DFT results

Compound; Symmetry; Case; Functional; Result; measured
LiBaAlF6; F-43m; -; DD-r2SCANH with spin-orbit coupling; offset of the lowest direct gap above the band gap computed with DD-r²SCANH 0.00 eV; -
Tl2O; P-4m2; -; rev-vdW-DF2; "crystallographic density Dx 9.11 g/cm³; DOS at EF 0.074 per eV per atom"; Tl2O (rhombohedral, R-3m): density = 10.36 g/cm³
LaIrIn5; P4/mmm; no spin; DFT (r2SCAN); "crystallographic density Dx 8.87 g/cm³; atomization energy per atom 3.83 eV atom⁻¹; DOS at EF 0.328 per eV per atom"; -
K₂TlRhF₆; R3; -; DFT-PBEsol; crystallographic density Dx 4.85 g/cm³; -
NaFe(PO₄)F; C2/c; -; r2SCAN+U; "largest local moment 4.04 μB; magnetisation μ0M 0.00 T; energetic preference for ferromagnetism over the lowest-lying alternative ordering -48.7 meV per magnetic atom"; -
CsAgPdF₄; I-4m2; -; hybrid DFT (HSE06); calculated direct band gap 3.15 eV; -
Ac₃Ni₃Bi₄; I-43d; -; DFT (r2SCAN); atomic volume 26.6 Å³ per atom; -
NdRu₂SiC; Cmcm; -; DFT-PBE; E_f -0.56 eV atom⁻¹; -
CdPdF₄; P2₁/c; -; DFT (r2SCAN); net magnetic moment μ 0.00 Bohr magnetons per atom; -
FeN; F-43m; -; DFT (r2SCAN); "magnetisation μ0M 0.00 T; energetic preference for ferromagnetism over the lowest-lying alternative ordering -261 meV per magnetic atom"; -
TeClF₅; Cmcm; -; r2SCAN+D4; E_f -1.92 eV atom⁻¹; -
Mn₂Rh₃As; Immm; -; DFT (r2SCAN); net magnetic moment μ 0.00 Bohr magnetons per atom; -